Formula & Symmetry & Functional & ΔE$_{f}$ [eV per atom] \\
\hline
Co2 Mn1 Ru3 & Amm2 & r²SCAN & 0.2 \\
Na3 Te4 V1 & P-43m & PBEsol & -0.4 \\
O12 Sc6 Te1 & R-3 & HSE06 & -3.3 \\
Pb1 Se5 Sn4 & C2/m & SevenNet-l3i5 (machine-learned potential) & -0.5 \\